Computed values

Q: What does r²SCAN give for Ga$_4$PAs$_2$Sb in #82?
A: The bulk modulus is 70 GPa.

Q: What does r²SCAN give for Zr5Hg in P4/mmm?
A: The formation energy from the elements is -0.1 eV per atom.

Task: estimate the r2SCAN+SOC result for TaNb6Au in Pm-3.
Answer: cell volume per atom 18 A^3/atom

Q: What does HSE06 give for Mn2FeAl in F-43m?
A: The theoretical energy gap is 0.0 eV.

Q: What does GGA-PBEsol give for Ta$_3$VN$_2$ in #156?
A: The cell volume per atom is 13 A^3/atom.

Task: estimate the rev-vdW-DF2 result for SrPt$_4$In in #216.
Answer: DOS within ~0.2 eV of E$_F$ 0.342 states/eV per atom

Task: estimate the r2SCAN+rVV10 result for calcium zirconium trioxide (CaZrO$_3$) in #148.
Answer: effective mass of electrons 2.03 m_e

Q: What does r2SCAN+D4 give for AuS2I in C2221?
A: The cell volume per atom is 29 A^3/atom.

Task: estimate the RPA@r2SCAN result for V$_4$MnOs$_5$ in #38.
Answer: formation energy from the elements -0.1 eV per atom

Task: estimate the GGA-PBEsol result for KBiSSe in R3m.
Answer: effective mass of electrons 0.20 m_e

Q: What does LAK give for manganese monosulfide (MnS) in #119?
A: The magnetic moment is 0.0 Bohr magnetons per atom.

Task: estimate the AM05 result for Pt$_5$Sn in #12.
Answer: cell volume per atom 16 A^3/atom